* orthorhombic RbK2Sn2Cl7 (Imm2): r2SCAN+rVV10 shifted to the HSE06 gap optical absorption edge at 1 μm⁻¹ (direct transitions only) 2.99 eV, computed excess of the optical onset over the energy gap 0.00 eV, optical absorption edge at 10 μm⁻¹ (direct transitions only) 3.30 eV, α at 589 nm (direct transitions only) 0.00 per μm, ideal solar cell efficiency for a 0.5 μm thick absorber with direct absorption only 4.8 %
* Nd$_{2}$Cu$_{2}$O$_{5}$ (Pbam): r2SCAN shifted to the HSE06 gap (remark: 4f levels left out) optical absorption edge at 1 μm⁻¹ (direct transitions only) 3.35 eV, computed excess of the optical onset over the energy gap 0.14 eV, optical absorption edge at 10 μm⁻¹ (direct transitions only) 3.49 eV, α at 589 nm (direct transitions only) 0.00 per μm, ideal solar cell efficiency for a 0.5 μm thick absorber with direct absorption only 1.9 %